Relaxed structures from a DFT study of the gas-phase ligand exchange TiH3I + SiH4 → TiH4 + SiH3I

They can include metastable forms and fragments. Learned potentials proposed many of the starting structures.

The reactants' complex (7 H, 1 I, 1 Si and 1 Ti atoms, singlet), relaxed in ωB97X-D3(BJ):
10
pbc="F F F"
Ti -0.474 -0.835 0.582
H 0.67 -1.399 1.645
H 1.134 -0.266 0.503
H -1.651 -0.098 1.551
I -1.407 -2.931 -0.52
Si 0.498 1.085 -0.699
H -0.159 2.048 -1.632
H -0.483 1.147 0.494
H -0.049 -0.24 -1.261
H 1.921 1.488 -0.663
